Calculated properties

- AlBC (P-6m2): r2SCAN a-axis length 2.724 Å, mass density 2.891 g/cm3, mean NN distance 1.956 Å
- NdCd (Pm-3m), +2% biaxial strain in the (110) plane, other dimensions held: LAK density of states N(E) averaged over approximately E_F ± 0.2 eV 2.665 states/eV per atom, average band velocity magnitude at E_F 1.618 10⁵ m/s, spin polarization near E_F 74.93 %, largest local magnetic moment (spin contribution) 3.337 Bohr magnetons, ΔE vs. the undeformed cell -1.393 meV atom⁻¹, average in-plane normal stress (+ tensile, − compressive) 1.389 GPa
- Ga4SSeTe2 (Cm): PBE+D3(BJ) computed E_gap 0.54 eV
- MoN2Ta (P-3m1), under biaxial strain of -0.8% in the (10-10) plane: PBEsol c-axis lattice parameter 5.685 Å, mass density 12.56 g/cm3, mean NN distance 2.173 Å, minimum first-shell distance around Ta 2.188 Å, longest Ta bond length in the first coordination shell 2.190 Å, out-of-plane strain normal to (10-10) 0.624 %